Calculated properties

ordered W₀.₅Mo₀.₅S₂, free-standing 2D crystal, in-plane uniaxial ε = +1.5%, ⊥ shortest lattice translation; PBE; E_strain: 2.658 meV/atom; σ_2D (uniaxial, tensile positive): 1.898 N/m
HfWTi3C5 (R3m), +3% uniaxial strain along [0001], other dimensions held; PBEsol; electronic density of states near the Fermi level (within about 0.2 eV): 0.215 states/eV per atom; E_strain: 14.67 meV/atom; uniaxial stress (tension positive): 15.05 GPa
tetragonal ordered Ba₀.₅Ca₀.₅ZrO₃ (P4/mmm); PBE; electron band mass: 0.51 m_0
monoclinic Ge₂Pd₃PtSi₂ (Pm), ε_[100] = -0.5%, uniaxial; PBEsol; length of lattice vector a: 5.646 Å; b-axis length: 3.551 Å; lattice constant c: 6.102 Å; volumetric mass density: 9.714 g/cc; mean nearest-neighbour (NN) spacing: 2.452 Å; minimum distance from Ge to its nearest neighbors: 2.474 Å
orthorhombic C₃CrNbTa (Amm2), AFM stacking of FM (100) layers; RPBE; total magnetic moment per atom: 0.0 Bohr magnetons per atom
rhombohedral Au₂I₃ (R3̄c); PET-MAD-S 1.6 (machine-learned potential) (remark: without LO-TO splitting); highest optical phonon frequency at Γ: 124 cm^-1
PbFCl-type LaOI (P4/nmm); r2SCAN; compression modulus: 23 GPa
HfTi2IrSi4 (Pm), +3% biaxial strain in the (001) plane; LAK; electronic density of states near the Fermi level (within about 0.2 eV): 0.454 states/eV per atom
monoclinic FeMoPPb (Pm); PBE; electronic density of states near the Fermi level (within about 0.2 eV): 0.535 states/eV per atom; spin polarization near E_F: -30.71 %; maximum local spin moment: 1.063 μ_B
alpha-Ti3Au (Pm-3m); PBEsol (remark: doubtful); average band velocity magnitude at E_F: 1.741 10⁵ m/s
cubic Ga₂LiPd (Fm3̄m), pressurized to 5 GPa; MS2; electronic density of states near the Fermi level (within about 0.2 eV): 0.206 states/eV per atom; average band velocity magnitude at E_F: 11.21 10⁵ m/s
rhombohedral Ga₂InSb₃ (R3); PET-OMAD-S (machine-learned potential); mean atomic volume: 30 Å3/atom